{"formula": "zinc titanium nitride", "sg": "I-42d, tetragonal", "case": "neutral Zn antisite on the Ti site, 40-atom supercell, referenced to the pure elements", "xc": "GGA-PBEsol", "E_f [eV]": 6.60}
{"formula": "Nb5TaAs2P4", "sg": "P1, triclinic", "case": "neutral As monovacancy (site 1 of 2), 48-atom supercell, referenced to the pure elements", "xc": "HSE", "remark": "doubtful: it includes the strain energy of another functional's geometry", "E_f [eV]": 4.32}
{"formula": "AlHf3CN", "sg": "P-3m1, trigonal", "case": "neutral Hf monovacancy (next to 6 N), 48-atom supercell, referenced to the pure elements", "xc": "BEEF-vdW", "remark": "doubtful: it includes the strain energy of another functional's geometry", "E_f [eV]": 2.28}
{"formula": "Ta3WCo8", "sg": "P3m1", "case": "neutral Ta vacancy (next to 12 Co and 4 Ta), 36-atom cell, from the pure elements", "xc": "GGA-PBEsol", "E_f [eV]": 3.04}
{"formula": "Ni3IrSc2", "sg": "R-3m, rhombohedral", "case": "neutral Ni monovacancy, 24-atom supercell, referenced to the pure elements", "xc": "r²SCAN", "E_f [eV]": 2.04}
{"formula": "MnLiCsTe2", "sg": "I-4m2, tetragonal", "case": "neutral interstitial Mn, 45-atom supercell, referenced to the pure elements", "xc": "GGA-PBEsol", "remark": "not the ground state", "E_f [eV]": 2.14}
{"formula": "In3Ga2Sb5", "sg": "Cm", "case": "neutral O interstitial, 30-atom cell, from the pure elements", "xc": "LDA", "remark": "doubtful: it includes the strain energy of another functional's geometry", "E_f [eV]": -1.68}
{"formula": "tantalum pentoxide", "sg": "Pbam, orthorhombic", "case": "neutral O monovacancy (site 3 of 3), 28-atom supercell, O-rich conditions", "xc": "GGA-PBEsol", "E_f [eV]": 6.38}
{"formula": "AlKSiO4", "sg": "I-4, tetragonal", "case": "neutral Si antisite on the Al site, 28-atom supercell, referenced to the pure elements", "xc": "GGA-PBEsol", "E_f [eV]": 3.28}
{"formula": "AlGaTi", "sg": "I41/amd, tetragonal", "case": "neutral Al monovacancy, 24-atom supercell, referenced to the pure elements", "xc": "LDA", "remark": "doubtful: it includes the strain energy of another functional's geometry", "E_f [eV]": 2.30}
{"formula": "Pt2Pd7", "sg": "P-31m", "case": "neutral Pd vacancy (next to 10 Pd and 2 Pt), 27-atom cell, Pd-rich", "xc": "r²SCAN", "E_f [eV]": 1.19}
{"formula": "GaIn5P6", "sg": "C222, orthorhombic", "case": "neutral In monovacancy (site 3 of 3), 24-atom supercell, referenced to the pure elements", "xc": "GGA-PBEsol", "E_f [eV]": 4.06}
{"formula": "Ta2MoRh9", "sg": "P4/mmm", "case": "neutral Mo vacancy, 48-atom cell, from the pure elements", "xc": "GGA-PBEsol", "E_f [eV]": 2.53}
{"formula": "Al3IrTi", "sg": "Pm-3m, cubic", "case": "neutral B in an interstitial position, 30-atom supercell, referenced to the pure elements", "xc": "GGA-PBEsol", "E_f [eV]": 2.64}
{"formula": "Pt2CuAl", "sg": "I4/mmm", "case": "neutral Pt-on-Cu antisite, 32-atom cell, from the pure elements", "xc": "r²SCAN", "E_f [eV]": 0.73}
{"formula": "Ta8Ir", "sg": "I4/mmm", "case": "neutral Ta vacancy (8-fold site), 27-atom cell, Ta-rich", "xc": "optPBE-vdW", "remark": "doubtful: it includes the strain energy of another functional's geometry", "E_f [eV]": 2.67}